First-principles data

Crystal; Case; Functional; Remark; Size of the vacuum-level shift from one face to the other [eV]
free-standing (111) slab of monoclinic (P21/c) HfO2 with 5 cation layers; with 2 H2O taken up on each face per 49 Å² cell; LDA on r²SCAN+rVV10 geometries; "not checked against measurements; sensitive to the arrangement of H"; 0.00
a free-standing (011) film of 8 cation layers cut from monoclinic (P21/c) ZrO2; with 1 H2O taken up on each face per 38 Å² cell; PBEsol on r²SCAN+rVV10 geometries; "not checked against measurements; sensitive to the arrangement of H"; 0.00